Within r2SCAN+rVV10, a 6-atom Zn cluster on TiN(111), with a full layer of F in the places of the next N (lowest form found, unreacted with the surface) (remark: this method missed its lab check; a larger cell may hold a lower, longer shape; an idealized termination) is found to have an energy gain per atom on clustering of isolated adatoms (positive if clustering is favourable) of 0.35 eV, a ΔE for detaching one adatom to infinite separation on the surface of 0.43 eV, an energy per atom above the bulk-metal reference of 1.22 eV, an energy released per atom on forming the adsorbed cluster from free gas-phase atoms (positive if exothermic) of 0.47 eV, a dissociation energy into adsorbed 4-atom and 2-atom clusters of 0.67 eV and a dissociation energy into adsorbed 3-atom and 3-atom clusters of 1.06 eV.